DFT results

crystal, case, theory, remark, "saddle-point energy relative to the initial site, ZPE not included [eV]"
diffusion of subsurface O toward the stepped Rh(211) surface, "1.4 O atoms/nm², from its most stable site 2.15 to 4.3 Å deep to that up to 2.15 Å deep", BEEF-vdW on rescaled rev-vdW-DF2 geometries, "not checked against measurements; not the effective barrier, as the route passes a lower minimum that would trap the atom", 1.12
F migration toward the Si-terminated (021) face of ZrSi2 from below, "axes c < a < b, the most weakly bound atom of an adsorbed layer of 4.9 F atoms/nm² (3 per cell), with the others left on the surface, from its most stable site up to 2.58 Å deep to that on the surface", rev-vdW-DF2, "not checked against measurements; metastable, as a structure with another adatom moved lies lower; the saddle leads to a state with another adatom moved; not the effective barrier, as the route passes a lower minimum that would trap the atom", 0.77
penetration of atomic oxygen into the aluminum-terminated (110) surface of Al3Ta, "the most weakly bound atom of an adsorbed layer of 4.3 O atoms/nm² (3 per cell), with the others left on the surface, from its most stable site up to 2.15 Å deep to that 2.15 to 5 Å deep", RPBE on rescaled rev-vdW-DF2 geometries, "not checked against measurements; not the effective barrier, as the route passes a lower minimum that would trap the atom", 1.07
P diffusing outward at the Ru(10-11) surface, "1.5 P atoms/nm², from its most stable site 2.15 to 4.3 Å deep to that on the surface", RPBE on rescaled rev-vdW-DF2 geometries, "not checked against measurements; metastable, as a structure with a displaced host atom lies over 1 eV lower; the saddle leads to a state with a displaced host atom; not the effective barrier, as the route passes a lower minimum that would trap the atom", 0.09